* La2Lu2S4TeSe (C2): HSE06 theoretical density 5.172 g/cm^3, mean NN distance 2.764 Å, cell length a 6.840 Å, lattice parameter b 13.60 Å, c-axis length 6.841 Å, lattice angle β of the conventional cell 103.8 degrees
* YNi4Si (Cmmm), on the lattice of YNi4Al: r2SCAN DOS within ~0.2 eV of EF 0.628 states/eV per atom, direction-averaged ωp 4.340 eV, orientationally averaged ρλ figure of merit 11.23 10⁻¹⁶ Ω m²
* RuIrGe2 (P4/mmm): HSE06 calculated E_gap 0.00 eV
* B4PBiSb2 (R3m): evGW0@PBEsol calculated E_gap 0.70 eV